DFT results

* monoclinic Au₅Ca₄Si₂ (space group P2/m): r2SCAN meta-GGA colour CIELAB (L*) 78, colour CIELAB (a*) -1, colour CIELAB (b*) 8, colour CIELAB (C*) 8
* orthorhombic GaZrSi (space group Cmcm): r2SCAN meta-GGA colour CIELAB (L*) 76, colour CIELAB (a*) -2, colour CIELAB (b*) -5, colour CIELAB (C*) 6
* orthorhombic PdTi₂C (space group Cmcm): r2SCAN meta-GGA colour CIELAB (L*) 76, colour CIELAB (a*) 3, colour CIELAB (b*) 2, colour CIELAB (C*) 3
* cubic IrMnMoGe (space group F-43m): r2SCAN meta-GGA colour CIELAB (L*) 79, colour CIELAB (a*) -4, colour CIELAB (b*) 2, colour CIELAB (C*) 4
* tetragonal In₄CoSc₅ (space group P4/mmm): r2SCAN meta-GGA colour CIELAB (L*) 75, colour CIELAB (a*) -1, colour CIELAB (b*) -3, colour CIELAB (C*) 3
* orthorhombic V₂NbTi₂B₆ (space group Cmmm): r2SCAN meta-GGA colour CIELAB (L*) 77, colour CIELAB (a*) 1, colour CIELAB (b*) 3, colour CIELAB (C*) 3
* Ca4Bi2N (space group I4/mmm): r2SCAN+rVV10 colour CIELAB (L*) 49, colour CIELAB (a*) -4, colour CIELAB (b*) -17, colour CIELAB (C*) 17
* orthorhombic NiLa₂Ge₃ (space group Fmmm): r2SCAN meta-GGA colour CIELAB (L*) 75, colour CIELAB (a*) 0.00, colour CIELAB (b*) 5, colour CIELAB (C*) 5
* orthorhombic MoHf₂B₂ (space group Immm): r2SCAN meta-GGA colour CIELAB (L*) 77, colour CIELAB (a*) 3, colour CIELAB (b*) -1, colour CIELAB (C*) 3
* tetragonal ZnCoHf₂ (space group P4/mmm): r2SCAN meta-GGA colour CIELAB (L*) 76, colour CIELAB (a*) 1, colour CIELAB (b*) 2, colour CIELAB (C*) 3
* rhombohedral Ni₇Mg₃B₂ (space group R-3m): r2SCAN meta-GGA colour CIELAB (L*) 82, colour CIELAB (a*) -1, colour CIELAB (b*) 10, colour CIELAB (C*) 10
* tetragonal Al₄In₃MgSr₂ (space group P-4m2): r2SCAN meta-GGA colour CIELAB (L*) 82, colour CIELAB (a*) 3, colour CIELAB (b*) -2, colour CIELAB (C*) 4
* NbGe2 (space group P6422): r2SCAN meta-GGA colour CIELAB (L*) 81, colour CIELAB (a*) 1, colour CIELAB (b*) 1, colour CIELAB (C*) 1
* orthorhombic GaPtScGe (space group Amm2): r2SCAN meta-GGA colour CIELAB (L*) 78, colour CIELAB (a*) 2, colour CIELAB (b*) 2, colour CIELAB (C*) 2
* ScNi4Sn6 (space group I-42m): r2SCAN meta-GGA colour CIELAB (L*) 80, colour CIELAB (a*) 0.00, colour CIELAB (b*) 4, colour CIELAB (C*) 4
* Sr2CuMnO3S (space group P4/nmm): r2SCAN meta-GGA colour CIELAB (L*) 48, colour CIELAB (a*) 0.00, colour CIELAB (b*) -2, colour CIELAB (C*) 2
* orthorhombic SnRu₅Sc₆ (space group Immm): r2SCAN meta-GGA colour CIELAB (L*) 73, colour CIELAB (a*) 2, colour CIELAB (b*) 5, colour CIELAB (C*) 5
* tetragonal Zn₃Pd₄Ti (space group I4/mmm): r2SCAN meta-GGA colour CIELAB (L*) 82, colour CIELAB (a*) -2, colour CIELAB (b*) -1, colour CIELAB (C*) 3
* Ba7Sb3O2 (space group I4/mmm): r2SCAN+rVV10 colour CIELAB (L*) 62, colour CIELAB (a*) -4, colour CIELAB (b*) -2, colour CIELAB (C*) 5
* hexagonal Pt₃Pd₂Ca (space group P6/mmm): r2SCAN meta-GGA colour CIELAB (L*) 84, colour CIELAB (a*) 1, colour CIELAB (b*) 2, colour CIELAB (C*) 2
* C15 Pd₂Ca (space group Fd-3m): r2SCAN meta-GGA colour CIELAB (L*) 80, colour CIELAB (a*) 1, colour CIELAB (b*) 9, colour CIELAB (C*) 9
* tetragonal Al₂Cu₂Ba (space group I4/mmm): r2SCAN meta-GGA colour CIELAB (L*) 81, colour CIELAB (a*) 4, colour CIELAB (b*) -2, colour CIELAB (C*) 4
* tetragonal GaZn₅Ag₄ (space group P4/mmm): r2SCAN meta-GGA colour CIELAB (L*) 93, colour CIELAB (a*) 0.00, colour CIELAB (b*) 2, colour CIELAB (C*) 2
* Rh2IrAu (space group P4/mmm): r2SCAN meta-GGA colour CIELAB (L*) 90, colour CIELAB (a*) -2, colour CIELAB (b*) 5, colour CIELAB (C*) 5
* orthorhombic Au₂Cu₃Ge (space group Cmmm): r2SCAN meta-GGA colour CIELAB (L*) 85, colour CIELAB (a*) 0.00, colour CIELAB (b*) 5, colour CIELAB (C*) 5
* tetragonal Ga₅CoCa (space group P4/mmm): r2SCAN meta-GGA colour CIELAB (L*) 83, colour CIELAB (a*) -4, colour CIELAB (b*) -3, colour CIELAB (C*) 5
* rhombohedral Sn₄Pd₈Sc₃Y (space group R-3m): r2SCAN meta-GGA colour CIELAB (L*) 72, colour CIELAB (a*) 6, colour CIELAB (b*) 12, colour CIELAB (C*) 14
* rhombohedral Pd₃NiAs₈ (space group R-3): r2SCAN meta-GGA colour CIELAB (L*) 81, colour CIELAB (a*) 0.00, colour CIELAB (b*) -1, colour CIELAB (C*) 1
* Pt4GaBi5 (space group C2/m): r2SCAN meta-GGA colour CIELAB (L*) 82, colour CIELAB (a*) -1, colour CIELAB (b*) 3, colour CIELAB (C*) 4
* tetragonal SnAlY₂C (space group P4/mmm): r2SCAN meta-GGA colour CIELAB (L*) 76, colour CIELAB (a*) 2, colour CIELAB (b*) 2, colour CIELAB (C*) 3
* orthorhombic ZnPd₃La₃ (space group Cmcm): r2SCAN meta-GGA colour CIELAB (L*) 78, colour CIELAB (a*) 1, colour CIELAB (b*) 14, colour CIELAB (C*) 14
* orthorhombic IrY₄Ge₈ (space group Pmm2): r2SCAN meta-GGA colour CIELAB (L*) 73, colour CIELAB (a*) 2, colour CIELAB (b*) 0.00, colour CIELAB (C*) 2